Calculated properties

compound	space group	system	functional	bulk modulus [GPa]
SiGe	No. 156	-	PET-OMAD-S (machine-learned potential)	76
Zn3SeTe2	Cmc21	-	SevenNet-l3i5 (machine-learned potential)	48
K2PdC2	No. 164	on the lattice of Rb2PdC2	DFT (r2SCAN)	26
Fe2PtNi	No. 47	-	MACE-MPA-0 (machine-learned potential)	189